First-principles data

Task: estimate the r2SCAN meta-GGA result for Rh₂Mg₃Li in P-3m1, #164.
Answer: calculated energy band gap 0.0 eV

Q: What does HSE06 hybrid DFT give for SnFe₂Sb₂ in C2/c, #15?
A: The calculated energy band gap is 0.0 eV.

Q: What does HSE06 hybrid DFT give for LaHP₂O₇·3H₂O in Aea2, #41?
A: The calculated energy band gap is 7.2 eV.

Q: What does HSE06 hybrid DFT give for ordered Ta₀.₅Nb₀.₅S₂ in Pm, #6?
A: The calculated energy band gap is 0.6 eV.

Task: estimate the HSE06 hybrid DFT result for BaCaLaBiO6 in P42/nnm.
Answer: calculated energy band gap 3.8 eV

Q: What does r2SCAN meta-GGA give for Ga₄Ni₅Nb in P4/mmm, #123?
A: The calculated energy band gap is 0.0 eV.

Task: estimate the HSE06 hybrid DFT result for PtPd₃Ge₂ in Ibam, #72.
Answer: calculated energy band gap 0.0 eV

Task: estimate the r2SCAN+rVV10 result for ThSrI₆ in C2/c, #15.
Answer: calculated energy band gap 3.4 eV

Task: estimate the r2SCAN+U+rVV10 result for Mn₅CaI₁₂ in C2/m, #12.
Answer: calculated energy band gap 2.9 eV

Task: estimate the HSE06 hybrid DFT result for GaCrS3 in Pnma.
Answer: calculated energy band gap 2.8 eV

Task: estimate the HSE06 hybrid DFT result for Sn₃Pd₂RhY₃ in P-62m, #189.
Answer: calculated energy band gap 0.0 eV

Task: estimate the r2SCAN meta-GGA result for Ni₂TaZr₃ in Fmm2, #42.
Answer: calculated energy band gap 0.0 eV

Q: What does HSE06 hybrid DFT give for Rb3LaU2S6 in C2/m?
A: The calculated energy band gap is 0.6 eV.

Task: estimate the HSE06 hybrid DFT result for ScNaSeS in R3m, #160.
Answer: calculated energy band gap 2.3 eV

Q: What does r2SCAN meta-GGA give for Ca2Rh2In in P4/mbm?
A: The calculated energy band gap is 0.0 eV.

Q: What does r2SCAN+rVV10 give for SnAu₂Te₂ in R-3m, #166?
A: The calculated energy band gap is 0.0 eV.

Q: What does HSE06 hybrid DFT give for luzonite-type In₀.₂₅Ga₀.₇₅P?
A: The calculated energy band gap is 2.0 eV.

Task: estimate the r2SCAN+rVV10 result for In₂Ca₃As₄ in C2/c, #15.
Answer: calculated energy band gap 1.1 eV

Task: estimate the HSE06 hybrid DFT result for GdICl₂ in C2/m, #12.
Answer: calculated energy band gap 4.3 eV

Q: What does HSE06 hybrid DFT give for Mg₃Cs₄F₁₀ in Cmce, #64?
A: The calculated energy band gap is 8.5 eV.

Task: estimate the HSE06 hybrid DFT result for AlS₂H in Pm, #6.
Answer: calculated energy band gap 4.6 eV

Q: What does HSE06 hybrid DFT give for Hg3SiS2F6 in P-3m1?
A: The calculated energy band gap is 4.4 eV.

Task: estimate the HSE06 hybrid DFT result for ZnMoF6 in R-3.
Answer: calculated energy band gap 2.3 eV

Task: estimate the HSE06 hybrid DFT result for GeO in I4/m, #87.
Answer: calculated energy band gap 2.2 eV